Simulation summary

strontium silver zinc silicide (Sr2AgZn4Si3) in P-4m2 by r2SCAN -> PDOS(E_F) of strontium 4d orbitals per eV per atom of Sr 0.41, PDOS(E_F) of silver 4d orbitals per eV per atom of Ag 0.050, PDOS(E_F) of zinc 3d orbitals per eV per atom of Zn 0.014, PDOS(E_F) of silicon 3p orbitals per eV per atom of Si 0.40
YScSb in I4/mmm by r2SCAN+rVV10 -> volume-normalised absorption cross-section of a small spherical particle in water over 400–700 nm 13 μm²/μm³, volume-normalised absorption cross-section of a small spherical particle in water over 700–1350 nm 8.5 μm²/μm³
intermetallic InSn2 in I4/mmm by r2SCAN (remark: elastically unstable) -> 11 component of the elastic stiffness tensor in Voigt notation 54.7 GPa, 12 component of the elastic stiffness tensor in Voigt notation 38.7 GPa, 13 component of the elastic stiffness tensor in Voigt notation 46.8 GPa, 33 component of the elastic stiffness tensor in Voigt notation 44.2 GPa, 44 component of the elastic stiffness tensor in Voigt notation 13.4 GPa, 66 component of the elastic stiffness tensor in Voigt notation -1.4 GPa
Sc4AuInC2 in P-6m2 by r2SCAN -> PDOS(E_F) of scandium 3d orbitals per eV per atom of Sc 0.47, PDOS(E_F) of gold 5d orbitals per eV per atom of Au 0.033, PDOS(E_F) of indium 5s orbitals per eV per atom of In 0.063, PDOS(E_F) of indium 5p orbitals per eV per atom of In 0.36, PDOS(E_F) of carbon 2p orbitals per eV per atom of C 0.060
hafnium zirconium nickel germanide (Hf2ZrNi4Ge4) in Immm by r2SCAN -> PDOS(E_F) of hafnium 5d orbitals per eV per atom of Hf 0.27, PDOS(E_F) of zirconium 4d orbitals per eV per atom of Zr 0.24, PDOS(E_F) of nickel 3d orbitals per eV per atom of Ni 0.36, PDOS(E_F) of germanium 4s orbitals per eV per atom of Ge 0.013, PDOS(E_F) of germanium 4p orbitals per eV per atom of Ge 0.14
Rb4Zr6CCl18 in C2/m by r2SCAN+rVV10 -> Bader partial charge averaged over Rb sites 0.88 e, Bader partial charge averaged over Zr sites 1.99 e, Bader partial charge averaged over C sites -2.46 e, Bader partial charge averaged over Cl sites -0.72 e
potassium thallium sulfide (K2Tl2S3) in C2/m by r2SCAN+rVV10 -> convex hull distance ΔE_hull 80 meV atom⁻¹, cohesive energy 3.02 eV atom⁻¹, ρ_calc 4.33 g cm⁻³, formation enthalpy with spin-orbit coupling -0.748 eV atom⁻¹
intermetallic MgZn3Ga in P21/m by r2SCAN -> ω_p 5.34 eV, r.m.s. Fermi speed 9.33 ×10⁵ m/s, product of resistivity and mean free path 17.6 ×10⁻¹⁶ Ω m², min. plasma freq. 4.59 eV, largest intraband plasma frequency 5.70 eV, ρ × λ (best axis) 15.3 ×10⁻¹⁶ Ω m²
intermetallic LaAu2Zn4 in Cmmm by r2SCAN -> density of electronic states at ε_F 0.40 per eV per atom
titanium niobium gallium antimonide (Ti7Nb3Ga3Sb3) in P-62m, Sb-121 Moessbauer spectrometry by r2SCAN -> isomer shift (IS) at the Sb site relative to InSb 2.35 mm/s, electric quadrupole interaction parameter eQV_zz for antimony 5.57 mm/s, electric field gradient V_zz at Sb -12.7 ×10²¹ V/m², Sb quadrupolar asymmetry parameter η_Q 0.46
cobalt nickel arsenide (Co2Ni3As2) in Ibam by r2SCAN -> maximum spin moment within an atomic sphere 1.07 μB, energy difference E_non-AM − E_AM between the most stable non-altermagnetic and altermagnetic orders -27 meV per magnetic atom
intermetallic CaLa3Au4 in I4/mmm by r2SCAN -> density of states at the Fermi level with spin-orbit coupling 0.67 per eV per atom